First-principles data

ordered Sn₀.₅Ge₀.₂₅Si₀.₂₅ [Pm, #6], -1% uniaxial deformation along [001] by LDA => volume 27.1 Å³ per atom
CoNiSi₄ [P4/mmm, #123], -2.25% uniaxial deformation along [100] by GGA-PBE => volume 12.9 Å³ per atom
ordered W₀.₅Mo₀.₅O₃ [P4/mmm, #123], pressurized to 5 GPa by PET-MAD-S 1.6 (machine-learned potential) => volume 13.3 Å³ per atom
ordered GaP₀.₈As₀.₂ [I4̄m2, #119] by GFN1-xTB (tight binding) => volume 22.8 Å³ per atom